| Crystal | Case | Theory | Remark | Isotropic ¹¹⁵In hyperfine coupling [MHz] | Principal ¹¹⁵In hyperfine value (smallest in size) [MHz] | Principal ¹¹⁵In hyperfine value (middle in size) [MHz] | Principal ¹¹⁵In hyperfine value (largest in size) [MHz] |
|---|---|---|---|---|---|---|---|
| amorphous In-Ga oxide (In:Ga = 3:1) | In atom (neighbours O at 2.09, 2.17, 2.18, 2.22, 2.23 and 2.30 Å; nearest metal In at 3.22 Å; 7.03 Å from the defect) at an O vacancy holding one H (charge 0; as H on metal; the missing O was bonded to 2 In and 2 Ga; nearest metals Ga at 2.0 Å, In at 2.3 Å, Ga at 2.4 Å, In at 2.4 Å and Ga at 3.4 Å) | LAK on r²SCAN geometries | not checked against measurements; a learned potential made the glass; it may ionize in a larger cell; the isotropic part lacks core polarization; this form is never the stable one in HSE06 | 51.2 | 50.7 | 51.1 | 52.0 |
| amorphous In-Zn oxide (In:Zn = 1:5) | In atom (neighbours O at 2.08, 2.09, 2.13, 2.14 and 2.18 Å; nearest metal Zn at 2.85 Å; 5.18 Å from the defect) at an O vacancy holding one H (charge 0; as H on metal; the missing O was bonded to 2 In and 1 Zn; nearest metals In at 2.3 Å, Zn at 2.5 Å, Zn at 2.6 Å, In at 2.7 Å and In at 2.8 Å) | HSE06 on r²SCAN geometries | not checked against measurements; a learned potential made the glass; the structure isn't a minimum in HSE06; this method's Ga and In couplings were 30 to 70% too small in two measured radicals; the isotropic part lacks core polarization; this form is never the stable one in HSE06 | 74.8 | 70.4 | 70.8 | 83.4 |
| non-crystalline In–Ga–Zn oxide with [In]:[Ga]:[Zn] = 4:1:1 | In atom (neighbours O at 2.12, 2.19, 2.20, 2.28, 2.30 and 2.31 Å; nearest metal Ga at 3.13 Å; 3.01 Å from the defect) at interstitial H (charge 0; as H on metal; nearest metals In at 2.2 Å, In at 2.6 Å, Ga at 2.6 Å, In at 2.7 Å and In at 3.0 Å) | LAK on r²SCAN geometries | a learned potential made the glass; the structure isn't a minimum in HSE06; the isotropic part lacks core polarization; this form is never the stable one in HSE06 | -26.9 | -26.5 | -27.1 | -27.2 |
| amorphous In-Zn-O with In:Zn = 1:3 | In atom (neighbours O at 2.07, 2.11, 2.12, 2.17 and 2.17 Å; nearest metal Zn at 2.95 Å; 3.2 Å from the defect) at interstitial H (charge 0; as H on metal; nearest metals Zn at 1.9 Å, Zn at 2.2 Å, Zn at 2.7 Å, Zn at 2.7 Å and Zn at 2.9 Å) | HSE06 on r²SCAN geometries | a learned potential made the glass; this method's Ga and In couplings were 30 to 70% too small in two measured radicals; the isotropic part lacks core polarization; this form is never the stable one in HSE06 | -25.2 | -24.8 | -24.9 | -26.0 |
| non-crystalline In–Ga–Zn oxide with [In]:[Ga]:[Zn] = 1:1:2 | In atom (neighbours O at 2.03, 2.09, 2.13 and 2.19 Å; nearest metal In at 3.05 Å; 2.3 Å from the defect) at an O vacancy (charge +1; the missing O was bonded to 2 In and 2 Zn; nearest metals Zn at 2.0 Å, In at 2.1 Å, In at 2.3 Å, Zn at 2.4 Å and In at 3.2 Å) | LAK on r²SCAN geometries | not checked against measurements; a learned potential made the glass; the isotropic part lacks core polarization; this form is never the stable one in HSE06 | 390 | 375 | 380 | 415 |
| amorphous In-Ga oxide (In:Ga = 2:1) | In atom (neighbours O at 2.08, 2.12, 2.17, 2.21 and 2.42 Å; nearest metal In at 3.18 Å; 2.01 Å from the defect) at an O vacancy (charge +1; the missing O was bonded to 2 In and 1 Ga; nearest metals Ga at 1.9 Å, In at 2.0 Å, In at 2.7 Å, In at 3.3 Å and In at 3.5 Å) | HSE06 on r²SCAN geometries | not checked against measurements; a learned potential made the glass; it may ionize in a larger cell; this method's Ga and In couplings were 30 to 70% too small in two measured radicals; the isotropic part lacks core polarization; this form is never the stable one in HSE06 | 1082 | 1038 | 1040 | 1169 |
| amorphous In-Ga-O with In:Ga = 1:2 | In atom (neighbours O at 2.07, 2.09, 2.11, 2.18 and 2.44 Å; nearest metal Ga at 3.12 Å; 2.35 Å from the defect) at an O vacancy (charge +1; the missing O was bonded to 2 In and 1 Ga; nearest metals Ga at 1.7 Å, In at 2.0 Å, In at 2.3 Å, Ga at 3.4 Å and Ga at 3.4 Å) | r²SCAN | not checked against measurements; a learned potential made the glass; this method's Ga and In couplings were 30 to 70% too small in two measured radicals; the isotropic part lacks core polarization; this form is never the stable one in HSE06 | 96.0 | 91.0 | 93.0 | 103 |
| underdense amorphous InGaZnO4 of density 5.24 g/cm³ | In atom (neighbours O at 2.05, 2.07, 2.11, 2.15 and 2.17 Å; nearest metal Zn at 3.05 Å; 3.72 Å from the defect) at interstitial H (charge 0; as H on metal; nearest metals Zn at 1.8 Å, In at 2.7 Å, In at 3.0 Å, Zn at 3.4 Å and Zn at 3.5 Å) | LAK on r²SCAN geometries | a learned potential made the glass; the isotropic part lacks core polarization; this form is never the stable one in HSE06 | -40.8 | -40.1 | -40.6 | -41.8 |
| non-crystalline In–Ga–Zn oxide with [In]:[Ga]:[Zn] = 1:4:1 | In atom (neighbours O at 2.10, 2.10, 2.12, 2.14 and 2.17 Å; nearest metal Ga at 3.26 Å; 4.43 Å from the defect) at an O vacancy (charge +1; the missing O was bonded to 3 Ga and 1 Zn; nearest metals Ga at 1.7 Å, Ga at 2.0 Å, Ga at 2.4 Å, Zn at 2.6 Å and Ga at 3.6 Å) | r²SCAN | not checked against measurements; a learned potential made the glass; this method's Ga and In couplings were 30 to 70% too small in two measured radicals; the isotropic part lacks core polarization; this form is never the stable one in HSE06 | 104 | 102 | 103 | 107 |
| non-crystalline In–Ga–Zn oxide with [In]:[Ga]:[Zn] = 2:1:1 | In atom (neighbours O at 2.06, 2.07, 2.09, 2.15 and 2.19 Å; nearest metal In at 3.08 Å; 4.14 Å from the defect) at an O vacancy holding one H (charge 0; as H on metal; the missing O was bonded to 1 In, 1 Ga and 1 Zn; nearest metals Zn at 2.0 Å, Ga at 2.2 Å, In at 2.2 Å, Ga at 3.0 Å and Zn at 3.5 Å) | r²SCAN | not checked against measurements; a learned potential made the glass; the structure isn't a minimum in HSE06; it may ionize in a larger cell; this method's Ga and In couplings were 30 to 70% too small in two measured radicals; the isotropic part lacks core polarization; this form is never the stable one in HSE06 | 83.8 | 81.1 | 81.5 | 88.8 |
| non-crystalline In–Ga–Zn oxide with [In]:[Ga]:[Zn] = 3:1:2 | In atom (neighbours O at 2.05, 2.06, 2.10 and 2.15 Å; nearest metal Zn at 3.22 Å; 5.03 Å from the defect) at an O vacancy (charge +1; the missing O was bonded to 2 In and 1 Ga; nearest metals In at 1.9 Å, In at 2.1 Å, Ga at 2.3 Å, In at 3.3 Å and In at 3.7 Å) | r²SCAN | not checked against measurements; a learned potential made the glass; it may ionize in a larger cell; this method's Ga and In couplings were 30 to 70% too small in two measured radicals; the isotropic part lacks core polarization; this form is never the stable one in HSE06 | 77.5 | 76.4 | 76.7 | 79.4 |
| non-crystalline In–Ga–Zn oxide with [In]:[Ga]:[Zn] = 1:3:6 | In atom (neighbours O at 2.08, 2.12, 2.14, 2.14 and 2.20 Å; nearest metal Zn at 3.24 Å; 4.13 Å from the defect) at interstitial H (charge 0; as H on metal; nearest metals Zn at 1.7 Å, Zn at 1.7 Å, Ga at 2.5 Å, Zn at 2.9 Å and In at 3.4 Å) | r²SCAN | a learned potential made the glass; the structure isn't a minimum in HSE06; this method's Ga and In couplings were 30 to 70% too small in two measured radicals; the isotropic part lacks core polarization; this form is never the stable one in HSE06 | -16.3 | -13.3 | -17.5 | -18.1 |